a-InGaZnO4 at a low density of 5.24 g/cm³, Ga atom (bonded to 4 O at 1.82 to 1.93 Å), defect-free, quenched sample 3 | r²SCAN with semicore states (remark: such values missed their lab check; a learned potential made the glass) | gallium-71 quadrupolar coupling C_Q: 26.4 MHz
amorphous Ga2O3 (a-Ga2O3), Ga atom (bonded to 5 O; 3.25 Å from the defect) at an O vacancy (charge 0; the missing O was bonded to 3 Ga; nearest metals Ga at 1.5 Å, Ga at 1.7 Å, Ga at 2.2 Å, Ga at 3.3 Å and Ga at 3.5 Å) | LAK on r²SCAN geometries (remark: such values missed their lab check; a learned potential made the glass) | gallium-71 quadrupolar coupling C_Q: -15.3 MHz